When TeSe (C2) is calculated with LDA, the mixing enthalpy (reference states: Te and Se, both in space group P3121) is -8.798 meV/atom.